First-principles data

DFT-LDA predicts that SnPbSi (space group #156) has a K0 of 51 GPa.
HSE12s gives Cs2Ga2BrCl5 (space group P1) (+2% biaxial strain in the (001) plane) a calculated bandgap energy of 4.84 eV.